| Compound | Symmetry | Case | Theory | Remark | Result |
|---|---|---|---|---|---|
| NiSi2 | Fm-3m | dissolved Ru, rich limits set by the pure elements or spontaneous vacancies, ignoring other compounds | RPBE on r2SCAN geometries | not checked against measurements | Q_int (equilibrium, Ni-rich, from the most stable site) 4.11 eV; Q_int (equilibrium, Si-rich, from the most stable site) 5.05 eV |
| MoP | P-6m2, No. 187 | dissolved Os, chemical-potential range limited by precipitation of the pure elements or by vacancies forming spontaneously, without other compounds as competing phases | PBEsol on r2SCAN geometries | not checked against measurements | Q_int (equilibrium, Mo-rich, from the most stable site) 6.61 eV; Q_int (equilibrium, P-rich, from the most stable site) 8.14 eV |